According to r²SCAN, Si-site V impurity at the 30-degree Shockley partial dislocation in Si (elemental silicon) (space group Fd3̄m) (Burgers vector 1/6⟨112⟩, line along ⟨110⟩, glide plane (111), core structure: glide set, with its core atoms paired along the line, one defect per 15.4 Å of line) (remark: this method missed its lab check; for the charge and state that HSE06 prefers) has an Eb to the dislocation (Eb > 0 attractive), EF − E_VBM = 0.14 eV of 0.87 eV and an Eb to the dislocation (Eb > 0 attractive), EF − E_VBM = 0.73 eV of 0.47 eV.